DFT results

Q: What does DFT-r2SCAN give for the WRuNi2 (100) surface (I-4m2, No. 119) (5.5 Å film)?
A: The mean density of states in a window of roughly ±0.2 eV centred on EF is 1.179 states/eV per atom.

Task: estimate the DFT-PBEsol result for Ti4Fe (I4/m, No. 87).
Answer: mean density of states in a window of roughly ±0.2 eV centred on EF 1.298 states/eV per atom, GH 53.87 GPa, VRH-averaged elastic modulus E 143.1 GPa, c11 211.5 GPa, c12 107.7 GPa and c13 92.37 GPa

Task: estimate the TASK result for the (001) surface of ScNiP (Pnma) (10.5 Å film).
Answer: mean density of states in a window of roughly ±0.2 eV centred on EF 0.506 states/eV per atom

Q: What does HSEsol give for the ZrRhAs (10-10) surface (P-62m, No. 189) (11.5 Å film) (remark: doubtful: the cell's symmetry or starting geometry may have kept it from a lower structure)?
A: The mean density of states in a window of roughly ±0.2 eV centred on EF is 0.428 states/eV per atom.

Task: estimate the DFT-r2SCAN result for the Ti6RhCu (100) surface (I4/mmm, No. 139) (4.3 Å film).
Answer: mean density of states in a window of roughly ±0.2 eV centred on EF 1.251 states/eV per atom

Task: estimate the mBEEF result for BaLa2Co (P-3m1, No. 164).
Answer: mean density of states in a window of roughly ±0.2 eV centred on EF 1.006 states/eV per atom and mean carrier speed at the Fermi energy 2.632 10⁵ m/s

Q: What does vdW-DF3-opt1 give for the In3Te2 (11-20) surface (R-3m, No. 166) (8.6 Å film)?
A: The mean density of states in a window of roughly ±0.2 eV centred on EF is 0.389 states/eV per atom.

Task: estimate the DFT-HSE06 result for the V4Cr5 (110) surface (I4/mmm, No. 139) (18.3 Å film).
Answer: mean density of states in a window of roughly ±0.2 eV centred on EF 0.645 states/eV per atom

Q: What does DFT-PBEsol give for the Hf3Co2Au3 (10-10) surface (P-62m, No. 189) (12.0 Å film)?
A: The mean density of states in a window of roughly ±0.2 eV centred on EF is 0.617 states/eV per atom.

Q: What does WC give for CaLaS2 (P4/mmm, No. 123)?
A: The mean density of states in a window of roughly ±0.2 eV centred on EF is 0.325 states/eV per atom and the mean carrier speed at the Fermi energy is 7.067 10⁵ m/s.

Q: What does optB88-vdW give for the NbPdSi (110) surface (Pnma, No. 62) (9.7 Å film)?
A: The mean density of states in a window of roughly ±0.2 eV centred on EF is 0.663 states/eV per atom.

Task: estimate the DFT-PBEsol result for the L12-ordered Au3Cu (311) surface (6.0 Å film) (remark: doubtful).
Answer: mean density of states in a window of roughly ±0.2 eV centred on EF 0.365 states/eV per atom

Q: What does DFT-HSE06 give for LiRuO3 (R-3c, No. 167)?
A: The mean density of states in a window of roughly ±0.2 eV centred on EF is 0.285 states/eV per atom.

Q: What does mBEEF give for the (110) surface of Sr2MgAg (P4/mmm) (5.5 Å film) (remark: doubtful)?
A: The mean density of states in a window of roughly ±0.2 eV centred on EF is 1.059 states/eV per atom.

Q: What does DFT-PBEsol give for the (010) surface of Sc3Ru2Co (Cmmm) (13.3 Å film)?
A: The mean density of states in a window of roughly ±0.2 eV centred on EF is 0.779 states/eV per atom.

Task: estimate the rev-vdW-DF2 result for a (110) surface slab of Hf2Au3 (about 7 Å thick, with Hg for the outermost Au).
Answer: mean density of states in a window of roughly ±0.2 eV centred on EF 1.137 states/eV per atom

Task: estimate the DFT-HSE06 result for the (100) surface of Pd8As2P (C2/m) (13.5 Å film).
Answer: mean density of states in a window of roughly ±0.2 eV centred on EF 0.338 states/eV per atom

Q: What does r2SCAN+SOC give for the BaLaZn2Si2 (11-20) surface (P-3m1, No. 164) (8.5 Å film)?
A: The mean density of states in a window of roughly ±0.2 eV centred on EF is 0.459 states/eV per atom.

Task: estimate the HSEsol+SOC result for a (11-20) film of Y2PtTe (about 10 Å thick (on the ordered crystal's own axes), with Ir for the outermost Pt).
Answer: mean density of states in a window of roughly ±0.2 eV centred on EF 0.484 states/eV per atom

Q: What does WC give for the ZrTiSi4 (010) surface (P-1, No. 2) (5.0 Å film)?
A: The mean density of states in a window of roughly ±0.2 eV centred on EF is 0.465 states/eV per atom.

Q: What does DFT-r2SCAN give for the (100) surface of Mg2Ru2P (P4/mbm) (6.0 Å film) (remark: doubtful)?
A: The mean density of states in a window of roughly ±0.2 eV centred on EF is 0.455 states/eV per atom.

Task: estimate the LDA (VWN) result for an atomically thin sheet of ScCl (R-3m, No. 166) (1 layer).
Answer: mean density of states in a window of roughly ±0.2 eV centred on EF 1.847 states/eV per atom

Task: estimate the DFT-r2SCAN result for the MgHf4Zn (110) surface (P4/mmm, No. 123) (8.9 Å film).
Answer: mean density of states in a window of roughly ±0.2 eV centred on EF 0.952 states/eV per atom

Task: estimate the DFT-PBEsol result for the Fe2Al3 (001) surface (I4/mmm, No. 139) (7.1 Å film).
Answer: mean density of states in a window of roughly ±0.2 eV centred on EF 0.798 states/eV per atom and largest local spin magnetic moment μ_spin 0.000 Bohr magnetons